DFT results

When Si(110) terminated with 1 ML H (one per top Si atom) and loaded with 2.4 HF/nm² (lateral cell area of 1.25 nm²) is calculated with r²SCAN+rVV10 (remark: a rebuilt layer, which a real surface needn't reach), the mean atoms-in-molecules (AIM) charge by Bader partitioning for added F with Si coordination number 1 is -0.87 e and the ⟨d(F–Si)⟩ for added F bonded to 1 Si is 1.582 Å.

When a Zr atom (bonded to 4 I, and to 3 O of the surface) of intact adsorbed ZrI4 on α-Al2O3 (0001) (hydroxylated, bridging OH: 15.3 nm⁻²) (surface concentration Γ = 0.73 nm⁻²) is calculated with r²SCAN+rVV10, the smallest bond length d(Zr–I) is 2.87 Å, the length of the longest zirconium–iodine bond is 2.97 Å, the minimum Zr–O bond distance to the substrate is 2.24 Å, the longest Zr–O bond length to the surface is 2.31 Å and the height above the topmost non-hydrogen atom of the adsorbate-free surface is 1.8 Å.

When an O atom (bonded to 1 In, 1 Ga and 1 Zn; 3.04 Å from the defect) at an O vacancy (charge +2; the missing O was bonded to 1 In, 1 Ga and 1 Zn; nearest metals In at 2.2 Å, Zn at 2.3 Å, Ga at 2.8 Å, Zn at 3.1 Å and Zn at 3.4 Å) in a-In–Ga–Zn–O with cation ratio In:Ga:Zn = 1:1:4 is calculated with r²SCAN (remark: not checked against measurements; a learned potential made the glass; without the cell's charged background, about 0.2 eV higher per unit of positive charge; with the core hole its sign may differ), the initial-state O 1s binding energy relative to the average for oxygen in the defect-free film is 0.20 eV and the initial-state O 1s core-level shift (CLS) from the same atom's binding energy in the pristine structure is 0.12 eV.

When C2H4(ads) → CH2CH(ads) + H(ads) on NiAl(110) with mixed Al/Ni termination is calculated with RPBE//rev-vdW-DF2 (remark: not checked against measurements), the energy of reaction with all species adsorbed separately is 0.46 eV.

We ran harmonic transition-state theory on rev-vdW-DF2 on the reaction TiCpCl3* → TiCl3* + (Cp)* on Si-terminated C54-TiSi2(111) (remark: this method missed its lab check on barriers; the surface itself rearranges; DFT didn't follow the whole path) and found that its log10(k_rev/s⁻¹) at 300 °C, per site at unit coverages is 5.1.

When the etch step *AlF + HF(g) → *AlF-F + H (on 1 N) (HF splitting its H-F bond) on AlN(0001), with three F for every four top Al atoms (initial-state bond distances from one N at the site to Al: 1.91, 1.91, 1.91 and 1.91 Å, surface cell of 1.00 nm²) is calculated with r²SCAN+rVV10 (remark: the polar slab has an unscreened field; charges from the smooth valence density), the total Bader charge of the gas-derived atoms in the adsorbed product state is -0.45 e.

When a surface W atom (bonded to 10 W, and to O and C of the adsorbate; 0.1 Å above the adsorbate-free surface's top heavy atom; one of 2 alike) beside reacted Mo(CO)6 (split into C5MoO5 (on W) and CO (on W)) on adsorbate-free W (110) facet (surface concentration Γ = 0.88 nm⁻²) is calculated with r²SCAN+rVV10 (remark: other products may be lower), the W-W bond length (min) is 2.74 Å, the longest W–W bond length is 3.19 Å, the W–O(ads) bond length is 2.04 Å and the W–C(ads) bond length is 2.19 Å.

We ran scalar-relativistic LDA on an isolated pair of neutral Ba and Os atoms (lowest electronic state found, relative to the separate atoms) (remark: not checked against measurements) and found that its E_int at R = 0.9 Å is 512.1 eV, its E_int at R = 1 Å is 318.1 eV and its E_int at R = 1.1 Å is 197.7 eV.

When the gas-phase reaction CHCCHCO → CHCCH + CO is calculated with r²SCAN-D4//PBE0-D3(BJ) (remark: not checked against measurements), the enthalpy of reaction at 298 K is 222.8 kJ mol⁻¹.

When the Si + Si system (two neutral atoms in free space) (lowest-energy state found, with respect to the isolated atoms) is calculated with scalar-relativistic MP2 (remark: not checked against measurements), the E_int at R = 0.4 Å is 957.1 eV, the E_int at R = 0.45 Å is 742.5 eV, the E_int at R = 0.5 Å is 552.1 eV, the E_int at R = 0.6 Å is 309.3 eV, the E_int at R = 0.7 Å is 183.6 eV and the E_int at R = 0.8 Å is 115.2 eV.

We ran harmonic transition-state theory on optB88-vdW//rev-vdW-DF2 on the reaction CHCCHCC* → CHCC* + CHC* on Al/Co-terminated CoAl(110) (remark: the same calculation in rev-vdW-DF2 missed its lab check on barriers) and found that its lg(k_fwd/s⁻¹) at 200 °C is -3.7, its lg(k_fwd/s⁻¹) at 300 °C is -0.7, its lg(k_fwd/s⁻¹) at 400 °C is 1.4 and its log10(k_rev/s⁻¹) at 300 °C, per site at unit coverages is 5.4.

When the 105 O atoms in a-In–Ga–Zn–O with cation ratio In:Ga:Zn = 10:1:1 (undefected host, quenched structure no. 4) is calculated with r²SCAN with semicore states (remark: such values missed their lab check; a learned potential made the glass), the average magnitude of the ¹⁷O quadrupole coupling constant C_Q over all O atoms is 3.15 MHz, the site-averaged magnitude of the ¹⁷O NMR quadrupolar coupling C_Q (40 sites with 3 metal atoms in the first coordination shell) is 4.70 MHz and the site-averaged magnitude of the ¹⁷O NMR quadrupolar coupling C_Q (65 sites with 4 metal atoms in the first coordination shell) is 2.19 MHz.

When a Cl_i center in Si2ON2 (Cmc21, orthorhombic) is calculated with HSE06 (remark: a lower state may be missing; the host's gap may be too narrow; this method missed its lab check), the ε(+1/0) − Ev is 1.55 eV, the Ec − ε(+1/0) is 5.05 eV, the ε(0/-1) − Ev is 1.82 eV and the Ec − ε(0/-1) is 4.78 eV.

We ran r²SCAN on polar orthorhombic (Pca21) ZrO2 with Sc on 6.25% of the cation sites and compensating vacancies on 1.56% of the O sites ((111) thin film under -2% epitaxial strain, equal biaxial, one Zr30Sc2O63 SQS supercell, single-domain, Cartesian 1 along the longest lattice vector of the polar cell, 3 along +P with fluorite as the zero of polarization) (remark: not checked against measurements) and found that its C44 is 82 GPa, its C55 is 85 GPa and its C66 is 119 GPa.

When gaseous GeH3I (name: iodogermane) is calculated with PBE0-D3(BJ)//ωB97X-D3(BJ) (remark: not checked against measurements; probably a little low, as the bonds to iodine come out too short), the anion vertical detachment energy is 2.10 eV.

When a regular Si-N bond near the interface of nitrided SiO2 on 4H-SiC(11-20) (0.8 Å into the 4H-SiC from interface 1, total charge 0, reaction: among the atoms of Si-N + H2O, a step that breaks Si-O and O-H and forms Si-O, Si-O and N-H) is calculated with RPBE + transition-state theory with a kT/h prefactor (remark: one path at one site in one model; a more direct path may be much lower; not checked against measurements), the log10(k_forward [s⁻¹]), ZPE included, at 125 °C is -10.8, the log10(k_forward [s⁻¹]), ZPE included, at 400 °C is -0.9, the common logarithm of the zero-point-corrected back-reaction rate in s⁻¹ at 125 °C is -3.0 and the common logarithm of the zero-point-corrected back-reaction rate in s⁻¹ at 400 °C is 3.8.

When a free-standing (001) slab of polar orthorhombic (Pca21) HfO2 with 6 cation layers (polar axis c, with 1 × (O²⁻ added on the positive face and O²⁻ taken off on the negative face) per 26 Å² cell, faces named by its polarization as cut) is calculated with r²SCAN+rVV10 (remark: not checked against measurements; the film left that phase as it relaxed, and what it became depends on the search), the mean M–(μ_2-O) bond distance on the face with negative bound charge is 2.03 Å, the ⟨q_Bader⟩ of O bound to 2 cations at the P− face is -1.28 e, the mean M–(μ_3-O) bond distance on the face with negative bound charge is 2.04 Å, the ⟨q_Bader⟩ of O bound to 3 cations at the P− face is -1.27 e, the mean M–(μ_4-O) bond distance on the face with negative bound charge is 2.23 Å and the ⟨q_Bader⟩ of O bound to 4 cations at the P− face is -1.36 e.

When the insertion SiBr4(g) + SiCl2(g) → SiBr3SiBrCl2(g) is calculated with ωB97X-D3(BJ), the internuclear separation of the reacting Si–Br bond in the first reactant is 2.18 Å, the MBO of the reacting Si–Br bond in reactant 1 is 1.26 and the q(Si) (Hirshfeld, reactant 1) is 0.25 e.

When gaseous CrI is calculated with ωB97M-V//PBE0-D3(BJ), the ground-state spin multiplicity (2S+1) is 6.

We ran LDA on rutile TiO2 with 1 Al for Ti and 1 Sb for Ti in 16 formula units (lowest arrangement found, stress-free, space group Fmm2, the ideal rutile cell's axes a ≤ b, single domain at 0 K and fixed strain) (remark: the same calculation in r2SCAN+rVV10 missed its lab check; functionals disagree over twofold along one direction; the cell is polar, so this may be a frozen ferroelectric's response; undoped rutile TiO2 comes out much too soft) and found that its directionally averaged static relative permittivity εr is 167, its total (electronic + ionic) dielectric constant along a is 138, its static permittivity εb is 138 and its static εr along c is 225.

When gaseous GeH2(OH2) (name: aquadihydridogermanium) is calculated with B2GP-PLYP-D3(BJ)//ωB97X-D3(BJ) (remark: not checked against measurements), the vertical ionisation energy (VIE) is 8.42 eV, the adiabatic IE is 7.64 eV, the adiabatic EA with the anion optimized to a complex of weakly interacting fragments is 0.96 eV and the anion VDE (anion is a weakly bound complex of fragments) is 1.46 eV.

When the ionizing electron–LaCl3(PH3) collision in the gas phase that yields the LaCl3 cation, a neutral PH3 fragment and 2 free electrons is calculated with ωB97M-V//ωB97X-D3(BJ) (remark: not checked against measurements), the thermochemical threshold at 0 K is 10.76 eV.

We ran r²SCAN on an extra Mo atom in silicon-rich hydrogenated amorphous silicon nitride (SiN:H) with 13% H (charge +2, Fermi level at mid-gap, mean over cells' lowest sites) (remark: not checked against measurements; the glass is a bond-switching model) and found that its solution energy with bulk molybdenum as the reference state is 3.72 eV and its solution energy relative to a free Mo atom is -1.89 eV.

We ran scalar-relativistic r²SCAN on a free pair of neutral boron and silicon atoms (most stable electronic state found within the spin-unrestricted approach) and found that its difference between the numbers of majority- and minority-spin electrons at 1.5 Å is 3 and its difference between the numbers of majority- and minority-spin electrons at 1.6 Å is 3.